crystal; symmetry; functional; result
BaPd2Ga2; I4/mmm; r2SCAN; atomic volume 22 Å3/atom
high-temperature monoclinic bismuth(III) phosphate; -; r2SCAN+rVV10; net magnetic moment μ 0.0 μB per atom